First-principles data

Calculations on an O atom (bonded to 2 In and 1 Ga; 3.08 Å from the defect) at interstitial H (charge -1; as H on metal; nearest metals Zn at 1.7 Å, Ga at 1.7 Å, Ga at 3.1 Å, In at 3.4 Å and In at 3.4 Å) in amorphous InGaZnO4 with r²SCAN (remark: not checked against measurements; a learned potential made the glass; usually not the lowest form at this charge; includes a lasting rearrangement of the glass; without the cell's charged background, about 0.2 eV higher per unit of positive charge; with the core hole its sign may differ) yield an O 1s XPS binding energy shift (initial-state approximation) referenced to the mean of all O sites in the defect-free film of -0.45 eV and an initial-state O 1s core-level binding energy shift relative to the same atom in the defect-free structure of 0.04 eV.